Computed values

Crystal	Space group	Case	Functional	Remark	Result	measured
W2Si	P-3m1, no. 164	-	PBEsol	-	electronic density of states near the Fermi level (within about 0.2 eV) 0.653 states/eV per atom; ⟨v_F⟩ 6.247 10⁵ m/s; direction-averaged Drude plasma frequency 7.423 eV; basal-plane Drude plasma energy ħω_p 6.991 eV; bare c-axis plasma frequency ω_p,c 8.220 eV; directionally averaged resistivity–mean free path product 6.384 10⁻¹⁶ Ω m²	-
Cu7Rh	Fm-3m, no. 225	-	PBEsol+SOC	-	calculated bandgap 0.00 eV	-
ordered K0.5Rb0.5AlTe2	P2/m, no. 10	-	r²SCAN	-	V/N 37.4 A^3/atom	-
ordered AlSb0.5As0.5	P4/mmm, no. 123	-	HSE03	-	electronic density of states near the Fermi level (within about 0.4 eV) 0.409 states/eV per atom; highest Gamma-point phonon wavenumber of the calculated cell 268.1 cm⁻¹	-
NaAlSe2S	Cm	on the lattice of NaTlSe2S	PBEsol	doubtful: the gap is so narrow that the bands may be crossed or inverted	calculated bandgap 0.13 eV	-
SrCa2O3	P-3m1, no. 164	-	PBEsol	-	harmonic average of the effective mass of holes over crystal directions 0.812 m_0; G_H 70.75 GPa; polycrystalline Young's modulus (Hill) 173.8 GPa; c11 196.6 GPa; c12 59.94 GPa	-
Mg2BaAs2	I4/mmm, no. 139	-	B1WC	-	calculated bandgap 1.27 eV	-
LaAg2Ca	Fm-3m, no. 225	-	PET-OMAD-S (machine-learned potential)	without LO-TO splitting	maximum zone-center phonon frequency (no LO-TO splitting) 161 cm⁻¹	-
aluminum tetraoxycarbide (Al4CO4)	Cmc2_1, no. 36	+1% biaxial strain in the (001) plane	LDA	-	calculated smallest valence-to-conduction band gap at the same k-point 3.796 eV	-
Ca2CuAuZn4Sn2	Amm2	-	PET-OMAD-S (machine-learned potential)	-	V/N 20.1 A^3/atom	-
WAlSe2S2	Cmmm	-	r2SCAN+SOC	-	calculated bandgap 0.00 eV	-
Pt2Rb2CsFrH4	Amm2, no. 38	-	r²SCAN	-	electron effective mass m* 0.46 m_0	-
Pt2Nb2Sr	I4/mmm, no. 139	-	HSE06	-	E_f -0.34 eV atom⁻¹	-
ordered Mo0.75W0.25O3	Pm, no. 6	-	HSE06	-	calculated bandgap 2.58 eV	-
orthorhombic antimony trisulfide	-	-	GW (G0W0@r2SCAN)	-	calculated smallest valence-to-conduction band gap at the same k-point 1.730 eV	smallest direct gap 1.72 eV (single crystal, direct, optical absorption)
SnGa4Sb2Te	I-42m, no. 121	-	PBEsol0+SOC	-	V/N 28.5 A^3/atom	-
rhombohedral PbZrO3	R3m	-	PBEsol	doubtful: two programs disagree under PBEsol	ε_s 46.3	PbZrO3 (Pbam): static permittivity 80 (ceramic, 298 K)
wurtzite SiGe	P63mc	-	HSE06	-	V/N 21.4 A^3/atom	-
YBaF5	P4/mmm, no. 123	-1.5% biaxial strain in the (001) plane	HISS	-	calculated smallest valence-to-conduction band gap at the same k-point 9.767 eV	-
EuMn2Bi2	P-3m1	-	r²SCAN	not the ground state	lowest ω_opt(Γ) (< 0 if imaginary) 48.79 cm⁻¹	-
InSiTe3	C2/m, no. 12	-	r2SCAN+SOC	-	harmonic average of the effective mass of holes over crystal directions 0.312 m_0	-
FeZn2Cu	P4/mmm	-	PBEsol	-	c12 41.71 GPa; c13 126.9 GPa; c33 181.2 GPa; c44 93.27 GPa; largest on-site spin moment 2.155 Bohr magnetons; Poisson's ratio (Voigt–Reuss–Hill average) 0.335	-
Nb2AlC	R3m	-	PBEsol	-	V/N 14.3 A^3/atom	-
W5Mo2	R-3m, no. 166	-	r²SCAN	-	calculated bandgap 0.00 eV	-